With HSE06, we obtain for MgCd3SeTe3 (P3m1, no. 156) a conduction-band effective mass of 0.14 m_e. With GLLB-SC, we obtain for Sn2PtS4Se2 (Cm, no. 8) a conduction-band effective mass of 0.80 m_e. Calculations on Pt8SeS7 (P1, no. 1) with r2SCAN yield a conduction-band effective mass of 0.69 m_e. With rVV10, we obtain for InSbSSe2 (P3m1) a conduction-band effective mass of 0.16 m_e. With r2SCAN+D4, we obtain for BiSbSeTe2 (R-3m) a conduction-band effective mass of 0.10 m_e. Calculations on Os4SiGe3 (R3, no. 146) with PBEsol yield a conduction-band effective mass of 1.88 m_e. With PBEsol, we obtain for HgZn3Te4 (Cm, no. 8) a conduction-band effective mass of 0.05 m_e. With LDA, we obtain for lanthanum scandium oxide (P2_1/m, no. 11) a conduction-band effective mass of 0.72 m_e. Calculations on Sr5Ta4O15 (P-3m1) with GAM yield a conduction-band effective mass of 0.79 m_e. With PBEsol, we obtain for SrSiVBiO8 (P3, no. 143) a conduction-band effective mass of 0.65 m_e. Calculations on CdZn2STe2 (I-4m2) with r2SCAN yield a conduction-band effective mass of 0.12 m_e. With PBEsol, we obtain for KRhSe2 (P-3m1, no. 164) a conduction-band effective mass of 0.33 m_e.